DFT results

Formula  Symmetry  Case  Theory  Remark  Result
HfO₂  Pca2₁, orthorhombic  Zr(Hf)–Y(Hf) complex, charge 0, spin 1/2, about C1 symmetry, nucleus: Zr with 7 O at 2.04 to 2.25 Å, part of the defect, 4.38 Å from the atom with the most spin  PBEsol on HSE06 geometries  the electron may be partly the host's own; the isotropic part lacks core polarization  ⁹¹Zr anisotropic hyperfine coupling constant b (A∥ = a + 2b) -0.22 MHz
[Au(C₃H₃O₄)(H₂O)](aq)  -  linear, singlet, ligand bound by 1 carboxyl O, protonated at carboxyl O; ligand, in any protonation state: malonate  B3LYP-D4/C-PCM with 12 explicit outer waters  -  Au–O(ligand carboxyl) bond distance (mean) 2.043 Å; mean Au–O(water) bond distance 2.057 Å; H-bond count with outer waters (solute as donor) 2; number of hydrogen bonds accepted from outer-sphere water molecules 3
*CCO → *C2 + *O over Ir(100)  -  -  r2SCAN+rVV10//rev-vdW-DF2  the same calculation in rev-vdW-DF2 missed its lab check  energy barrier for the surface reaction from the adsorbed initial state 2.55 eV
C diffusion along the (112̄4)[11̄00] symmetric tilt grain boundary in hcp Ru  -  -  GGA-PBEsol  the same calculation in r2SCAN missed its lab check  sum of migration energy along [11̄00] and any defect formation energy 1.82 eV; sum of migration energy along [224̄3̄] and any defect formation energy 1.47 eV; activation energy difference relative to bulk diffusion, along the easiest direction -0.11 eV; effective boundary activation energy with segregation, Qgb + E_seg, minus the bulk activation energy (lowest-Q direction) -1.59 eV